DFT results

According to RPBE, WC (tungsten carbide) (P-6m2) (WC-type structure, in shear on (10-10) along [0001], other stresses relaxed) (remark: not checked against measurements) has an engineering shear strain at the peak stress of 14.9 %.
At the DFT-PBEsol level, InAs (indium arsenide) (F-43m) (in shear on (111) along [-1-12], other stresses relaxed) (remark: not checked against measurements) shows an engineering shear strain at the peak stress of 30 %.
At the RPBE level, GaN (F-43m) (in shear on (111) along [11-2], other stresses relaxed) (remark: not checked against measurements; another distortion may set in much earlier) shows an engineering shear strain at the peak stress of 49 %.
According to DFT-PBEsol, GaSb (F-43m) (in shear on (110) along [1-10], other stresses relaxed) (remark: not checked against measurements) has an engineering shear strain at the peak stress of 24.5 %.
At the DFT-PBEsol level, Co (cobalt) (P6_3/mmc) (in shear on (11-22) along [11-2-3], other stresses relaxed) (remark: not checked against measurements; the functionals may not fail in the same way) shows an engineering shear strain at the peak stress of 11.2 %.
According to RPBE, BeSe (beryllium selenide) (F-43m) (in shear on (111) along [1-10], other stresses relaxed) (remark: not checked against measurements) has an engineering shear strain at the peak stress of 35 %.